Computed values

WC predicts that ScPS2Se2 in C2, No. 5 has an electron effective mass of 0.81 m_e. PBEsol predicts that Rb3Sc3Te4Se2 in C2/m, No. 12 (remark: doubtful) has an electron effective mass of 0.62 m_e. LDA predicts that half-Heusler YNiBi in F-43m (remark: doubtful: the gap is so narrow that the bands may be inverted) has an electron effective mass of 0.69 m_e. PBEsol gives MgPb4S4Se in C2/m, No. 12 an electron effective mass of 0.21 m_e. mTASK predicts that CdHg2Zn2Se5 in R3m has an electron effective mass of 0.10 m_e. N12-SX gives Cs3Na3As2 in R-3m, No. 166 an electron effective mass of 0.16 m_e. LDA gives Sr2BaCaMg2P2As2 in Cm, No. 8 an electron effective mass of 0.34 m_e. PBEsol predicts that Ba3SrCl8 in Pm-3m has an electron effective mass of 0.61 m_e.